Zr2TiZn in P42/mmc, no. 131, on the lattice of Zr2TiAu
functional: DFT-r2SCAN
resistivity ρ at 300 K: 56.2 μΩ-cm

Ti4IrAu in P4/mmm, no. 123
functional: DFT-PBEsol
resistivity ρ at 300 K: 42.6 μΩ-cm